Calculated properties

1. beta-Ga2O3 (C2/m), Zn on Ga's site, in its lowest form at each charge: DD-r²SCAN (remark: its two charges lie on unlike sites or axes; not checked against measurements) (0/−) thermodynamic transition level above the valence band edge 1.74 eV, d(ET − EV)/dp, 0/-1 level 2 meV/GPa, rate of change with pressure of EC − ET for the (0/-1) level 43 meV/GPa [observed: Ga2O3 (β, C2/m): defect level above the valence band 0.79 eV (film, for Zn, deep acceptor, Zn on Ga site, Mg-Zn co-doped, optical absorption)]
2. diamond cubic Si (Fd-3m), Re on Si's site: DD-RSH-CAM (remark: spin-orbit coupling matters here, and is left out; less sure for a partly filled d or f shell) (0/−) thermodynamic transition level above the valence band edge 0.43 eV, (0/−) thermodynamic transition level below the conduction band edge 0.66 eV [observed: Si (Fd-3m): defect level below the conduction band 0.07 eV (single crystal, for Re, acceptor, DLTS)]
3. hexagonal BN, point defect Ta_i: DD-RSH-CAM (remark: a lower state may be missing; spin-orbit coupling matters here, and is left out; less sure for a partly filled d or f shell; a charge may not be stable; this method missed its lab check) (3+/2+) thermodynamic transition level above the valence band edge 0.14 eV, (3+/2+) thermodynamic transition level below the conduction band edge 6.59 eV
4. diamond (C), point defect Ag_C: DD-RSH-CAM (remark: less sure for a partly filled d or f shell) (−/2−) thermodynamic transition level above the valence band edge 4.59 eV, (−/2−) thermodynamic transition level below the conduction band edge 0.97 eV
5. monoclinic HfO2, point defect Ir_i, overall spin moment 1 μB when the defect charge is +2, 0 μB when it is +1: r²SCAN (remark: this method missed its lab check) (2+/+) thermodynamic transition level above the valence band edge 1.62 eV, (2+/+) thermodynamic transition level below the conduction band edge 2.96 eV
6. Ta_Mo+V_Se defect complex in free-standing 2H-MoSe2 single layer: r²SCAN+rVV10 + SOC (remark: such values missed their lab check) (0/−) thermodynamic transition level above the valence band edge 0.38 eV, (0/−) thermodynamic transition level below the conduction band edge 1.08 eV, CTL (0/-1) w.r.t. vacuum -5.10 eV, (−/2−) thermodynamic transition level above the valence band edge 2.12 eV, (−/2−) thermodynamic transition level below the conduction band edge -0.65 eV, CTL (-1/-2) w.r.t. vacuum -3.36 eV
7. ordered Hf0.5Zr0.5O2 (No. 4), point defect C_Hf, ordered alloy: r²SCAN with HSE06 band edges + a polaron self-interaction correction (remark: the host's gap may be too narrow; the carriers probably lie mostly on the host's atoms) (+/0) thermodynamic transition level above the valence band edge 0.98 eV, (+/0) thermodynamic transition level below the conduction band edge 4.72 eV
8. 3C-SiC, vanadium substitutional on silicon: r²SCAN with HSE06 band edges + a polaron self-interaction correction (remark: less sure for a partly filled d or f shell; this method missed its lab check) (+/0) thermodynamic transition level above the valence band edge 1.40 eV, (+/0) thermodynamic transition level below the conduction band edge 0.83 eV
9. amorphous Y2Si2O7 with one added Al atom, average of the lowest-energy sites of the cells: r²SCAN (remark: not checked against measurements; a learned potential made the glass; a charge between them is left out, as it didn't stay on the guest) (3+/+) thermodynamic transition level above the valence band edge 3.53 eV
10. intralayer interstitial Ni_i in unsupported monolayer GaSe: HSE (remark: the defect holds the carrier little better than the perfect sheet does; such values missed their lab check) (−/2−) thermodynamic transition level above the valence band edge 3.40 eV, (−/2−) thermodynamic transition level below the conduction band edge -0.56 eV, CTL (-1/-2) w.r.t. vacuum -2.91 eV
11. tungsten oxide WO3 (No. 14), point defect Si_i: r²SCAN with HSE06 band edges + a hydrogenic model with r²SCAN's band mass (remark: a lower state may be missing; the host's gap is unsure) (4+/3+) thermodynamic transition level above the valence band edge 2.90 eV, (4+/3+) thermodynamic transition level below the conduction band edge 0.20 eV, (3+/2+) thermodynamic transition level above the valence band edge 3.00 eV, (3+/2+) thermodynamic transition level below the conduction band edge 0.11 eV, (2+/+) thermodynamic transition level above the valence band edge 3.05 eV, (2+/+) thermodynamic transition level below the conduction band edge 0.05 eV
12. indium gallium zinc oxide InGaZnO4 (No. 10), V_O–H_i center, ordered cation arrangement, at the O site with 3 In and 1 Zn nearest neighbours, mean distance 2.12 Å, net magnetization 1 μB in charge state +2 and 0 μB in charge state +1, metastable structure in charge state +1: HISS (remark: one charge is never the lowest (negative U); the pair isn't bound at some charges; this method missed its lab check) (2+/+) thermodynamic transition level above the valence band edge 2.93 eV, (2+/+) thermodynamic transition level below the conduction band edge 1.11 eV
13. an extra Mo atom in amorphous SiBCN with 8% H, mean over cells' lowest sites: r²SCAN (remark: not checked against measurements; the glass is a bond-switching model; the guest binds to a flaw of the glass in some cells) (+/0) thermodynamic transition level above the valence band edge 0.65 eV
14. β-Si3N4 (P63/m), interstitial Si, net spin 0 μB at charge +2 and 1 μB at charge +1: r²SCAN (remark: this method missed its lab check) (2+/+) thermodynamic transition level above the valence band edge 1.57 eV, (2+/+) thermodynamic transition level below the conduction band edge 3.42 eV
15. zircon-type HfSiO4, point defect W_i: r²SCAN with HSE06 band edges (remark: a lower state may be missing; spin-orbit coupling matters here, and is left out; less sure for a partly filled d or f shell; the host's gap may be too narrow) (2+/+) thermodynamic transition level above the valence band edge 4.29 eV, (2+/+) thermodynamic transition level below the conduction band edge 2.95 eV
16. ordered Sc0.125Al0.875N (No. 8), point defect Zr_Al, ordered compound, not a random alloy, Wyckoff site 2a, 4 × N at d_avg = 1.91 Å: G0W0 from r²SCAN + r²SCAN relaxation energies (remark: less sure for a partly filled d or f shell; the host's gap may be too narrow; not converged with the cell's size; not checked against measurements) (+/0) thermodynamic transition level above the valence band edge 4.62 eV